First-principles data

Q: What does HSE06 on r2SCAN geometries give for a Ga atom (bonded to 4 O; 3.57 Å from the defect) at an O vacancy holding two H (charge +2; as one H on metal and a hydroxyl; the missing O was bonded to 3 In and 1 Zn; nearest metals In at 1.8 Å, Zn at 2.0 Å, In at 2.4 Å, In at 2.6 Å and Ga at 3.5 Å) in non-crystalline InGaZnO4 (remark: such values missed their lab check; a learned potential made the glass; includes a lasting rearrangement of the glass)?
A: The quadrupole coupling C_Q of ⁷¹Ga is -13.6 MHz.